Computed values

compound	case	functional	remark	second-moment width √M_2 of the full In, Ga and H ESR hyperfine envelope [mT]	square root of the second central moment of the full EPR spectrum due to In, Ga and H hyperfine interactions without the nucleus contributing most [mT]	normalized participation ratio of the spin density (~170-atom cell)
melt-quenched amorphous InGaZnO4 (quench rate 3 K/ps)	interstitial H (charge 0; as H on metal; nearest metals Zn at 1.7 Å, Ga at 2.1 Å, Zn at 2.8 Å, Ga at 3.2 Å and In at 3.4 Å)	r2SCAN	not checked against measurements; a learned potential made the glass; this form is never the stable one in HSE06	16.4	4.4	0.039